DFT results

| formula | symmetry | method | result |
|---|---|---|---|
| YPoBr | Pmmn | r²SCAN+rVV10 | average net Bader charge per Y atom 1.90 e; average net Bader charge per Po atom -1.16 e; average net Bader charge per Br atom -0.73 e |
| C7H6O3S | P21/c | r²SCAN+rVV10 | average net Bader charge per C atom 0.38 e; average net Bader charge per H atom 0.09 e; average net Bader charge per O atom -1.16 e; average net Bader charge per S atom 0.30 e |
| Rb5Ti2F12 | P1 | r²SCAN+U | average net Bader charge per Rb atom 0.92 e; average net Bader charge per Ti atom 2.38 e; average net Bader charge per F atom -0.78 e |
| Ni4Pt | I4/m | DFT-r2SCAN | average net Bader charge per Ni atom 0.17 e; average net Bader charge per Pt atom -0.68 e |
| Mn2VSe3 | P21/m | r²SCAN+rVV10 | average net Bader charge per Mn atom 0.91 e; average net Bader charge per V atom 1.15 e; average net Bader charge per Se atom -0.99 e |
| CuMnGaO4 | P4122 | r²SCAN+U | average net Bader charge per Cu atom 0.86 e; average net Bader charge per Mn atom 1.94 e; average net Bader charge per Ga atom 1.98 e; average net Bader charge per O atom -1.20 e |
| ScPdAs | Pnma | DFT-r2SCAN | average net Bader charge per Sc atom 1.62 e; average net Bader charge per Pd atom -0.54 e; average net Bader charge per As atom -1.07 e |
| filled skutterudite ThPt4Ge12 | - | DFT-r2SCAN | average net Bader charge per Th atom 1.93 e; average net Bader charge per Pt atom -1.01 e; average net Bader charge per Ge atom 0.18 e |
| Fr2HfSe3 | Cmcm | r²SCAN+rVV10 | average net Bader charge per Fr atom 0.80 e; average net Bader charge per Hf atom 2.02 e; average net Bader charge per Se atom -1.21 e |
| Mg2ZrRh | I4/mmm | DFT-r2SCAN | average net Bader charge per Mg atom 0.87 e; average net Bader charge per Zr atom 0.54 e; average net Bader charge per Rh atom -2.28 e |
| Ca2Au3Zn4Ga | P-4m2 | DFT-r2SCAN | average net Bader charge per Ca atom 1.46 e; average net Bader charge per Au atom -1.16 e; average net Bader charge per Zn atom 0.16 e; average net Bader charge per Ga atom -0.07 e |
| C20H20AsF6O4S8 | P-1 | r²SCAN+rVV10 | average net Bader charge per C atom 0.09 e; average net Bader charge per H atom 0.07 e; average net Bader charge per As atom 3.26 e; average net Bader charge per O atom -1.12 e; average net Bader charge per S atom 0.29 e; average net Bader charge per F atom -0.71 e |
| C12H18N4NiO3 | P-1 | r²SCAN+rVV10 | average net Bader charge per N atom -1.24 e; average net Bader charge per H atom 0.12 e; average net Bader charge per Ni atom 0.96 e; average net Bader charge per C atom 0.47 e; average net Bader charge per O atom -1.25 e |
| Y5BiP6 | C2/m | DFT-r2SCAN | average net Bader charge per Y atom 1.87 e; average net Bader charge per Bi atom 1.03 e; average net Bader charge per P atom -1.73 e |
| BaHgBe2F8 | C2/m | DFT-r2SCAN | average net Bader charge per Ba atom 1.77 e; average net Bader charge per Hg atom 1.41 e; average net Bader charge per Be atom 1.78 e; average net Bader charge per F atom -0.84 e |
| ZrNiP2 | P4/nmm | DFT-r2SCAN | average net Bader charge per Zr atom 1.73 e; average net Bader charge per Ni atom 0.01 e; average net Bader charge per P atom -0.87 e |
| HfRu4Al3 | Pmmm | DFT-r2SCAN | average net Bader charge per Hf atom 1.59 e; average net Bader charge per Ru atom -1.84 e; average net Bader charge per Al atom 1.93 e |
| Nd2NCl3 | Pbcn | DFT-r2SCAN | average net Bader charge per Nd atom 2.04 e; average net Bader charge per N atom -1.73 e; average net Bader charge per Cl atom -0.79 e |
| Mg8PdCu2 | C2/m | DFT-r2SCAN | average net Bader charge per Mg atom 1.39 e; average net Bader charge per Pd atom -4.11 e; average net Bader charge per Cu atom -3.51 e |
| Na4AlCr3O8 | R-3m | r²SCAN+U | average net Bader charge per Na atom 0.86 e; average net Bader charge per Al atom 2.57 e; average net Bader charge per Cr atom 1.82 e; average net Bader charge per O atom -1.43 e |
| Sc2MnRu5Si2 | P4/mbm | DFT-r2SCAN | average net Bader charge per Sc atom 1.63 e; average net Bader charge per Mn atom 0.63 e; average net Bader charge per Ru atom -1.03 e; average net Bader charge per Si atom 0.63 e |
| In2Te2Se | I41md | r²SCAN+rVV10 | average net Bader charge per In atom 0.91 e; average net Bader charge per Te atom -0.53 e; average net Bader charge per Se atom -0.75 e |
| Cs2NpTe3 | Cmcm | r²SCAN+rVV10 | average net Bader charge per Cs atom 0.78 e; average net Bader charge per Np atom 1.54 e; average net Bader charge per Te atom -1.03 e |
| Cs2AgScI6 | Fm-3m | r²SCAN+rVV10 | average net Bader charge per Cs atom 0.85 e; average net Bader charge per Ag atom 0.45 e; average net Bader charge per Sc atom 1.79 e; average net Bader charge per I atom -0.66 e |
| Sc2MgAl | Fm-3m | DFT-r2SCAN | average net Bader charge per Sc atom 1.18 e; average net Bader charge per Mg atom 1.00 e; average net Bader charge per Al atom -3.36 e |
| Ba2PdP | P21/m | r²SCAN+rVV10 | average net Bader charge per Ba atom 1.15 e; average net Bader charge per Pd atom -0.96 e; average net Bader charge per P atom -1.34 e |
| Ca3La3Si4 | Amm2 | DFT-r2SCAN | average net Bader charge per Ca atom 1.26 e; average net Bader charge per Si atom -1.67 e |
| CoSnO3 (cobalt metastannate) | R3c | r²SCAN+U | average net Bader charge per Co atom 1.39 e; average net Bader charge per Sn atom 2.57 e; average net Bader charge per O atom -1.32 e |
| SrAu3Al2 | Pnma | DFT-r2SCAN | average net Bader charge per Sr atom 1.47 e; average net Bader charge per Au atom -1.72 e; average net Bader charge per Al atom 1.84 e |
| Rb3SrCd2Br9 | P-3m1 | r²SCAN+rVV10 | average net Bader charge per Rb atom 0.89 e; average net Bader charge per Sr atom 1.56 e; average net Bader charge per Cd atom 1.11 e; average net Bader charge per Br atom -0.72 e |
| Cs2LiInCl6 | R-3m | r²SCAN+rVV10 | average net Bader charge per Cs atom 0.88 e; average net Bader charge per Li atom 0.92 e; average net Bader charge per In atom 1.74 e; average net Bader charge per Cl atom -0.74 e |
| BaSrCuGe3 | Fmmm | DFT-r2SCAN | average net Bader charge per Ba atom 1.24 e; average net Bader charge per Sr atom 1.39 e; average net Bader charge per Cu atom -0.31 e; average net Bader charge per Ge atom -0.77 e |